First-principles data

| Compound | Space group | Case | Functional | Remark | Result |
|---|---|---|---|---|---|
| zircon (ZrSiO4) | - | N_O–N_O pair, charge 0, atom: Zr with 2 N at 2.07 to 2.24 Å and 6 O at 2.10 to 2.41 Å, 2.1 Å from the defect | HSE06 ΔSCF on r2SCAN geometries | such values missed their lab check, which had only other elements | core-level Zr 3d binding-energy shift (relative to the perfect crystal) -1.14 eV |
| α-quartz SiO2 | P3221 | Mg on Si's site next to Zr on Si's site, charge -2, atom: Zr with 4 O at 1.84 to 2.00 Å, part of the defect | PBEsol ΔSCF on r2SCAN geometries | such values missed their lab check, which had only other elements | core-level Zr 3d binding-energy shift (relative to Zr on Si's site at charge 0) -2.48 eV |
| monoclinic HfO2 | P2_1/c | Zr_Hf–Li_i pair, charge +1, atom: Zr with 7 O at 2.06 to 2.25 Å, part of the defect | r2SCAN ΔSCF | such values missed their lab check, which had only other elements | core-level Zr 3d binding-energy shift (relative to Zr on Hf's site at charge 0) 0.27 eV; initial-state part of the Zr 3d shift (relative to Zr on Hf's site at charge 0) 0.27 eV; final-state (screening) part of the Zr 3d shift (relative to Zr on Hf's site at charge 0) 0.00 eV |
| monoclinic ZrO2 | - | Ca_Zr–V_O pair, charge -2, on the O site with 3 Zr at 2.05 to 2.16 Å, atom: Zr with 6 O at 2.05 to 2.33 Å, 2.0 Å from the defect | r2SCAN ΔSCF | such values missed their lab check, which had only other elements | core-level Zr 3d binding-energy shift (relative to the perfect crystal) -1.62 eV; initial-state part of the Zr 3d shift (relative to the perfect crystal) -0.82 eV; final-state (screening) part of the Zr 3d shift (relative to the perfect crystal) -0.80 eV |